Simulation summary

At the GGA-PBEsol level, CsAlF₄ (space group P4/mmm) shows an E_form of -3.3 eV atom⁻¹.
According to MS0, MgLaCu (space group P4/nmm) has an E_form of -0.1 eV atom⁻¹.
At the rev-vdW-DF2 level, TiNbSe₄ (space group P3̄m1) shows an E_form of -1.0 eV atom⁻¹.
At the PET-OMat-S (machine-learned potential) level, ScPd₂ZnGa₂ (space group P3̄m1) shows an E_form of -0.6 eV atom⁻¹.
At the r²SCAN-L level, PbCu₂O₃ (space group Cmmm) shows an E_form of -0.8 eV atom⁻¹.
According to r²SCAN, Pt₂B (space group Fm3̄m) has an E_form of -0.2 eV atom⁻¹.
At the HSE level, In3Al2N3Sb2 (space group R3m) shows an E_form of 0.0 eV atom⁻¹.
According to PET-OMat-S (machine-learned potential), Y₂CoRu₃P₄ (space group C222) has an E_form of -1.0 eV atom⁻¹.